- tetragonal La$_{2}$Sb [I4/mmm, no. 139], (105) surface plane: r2SCAN+rVV10 surface energy 1.00 J/m2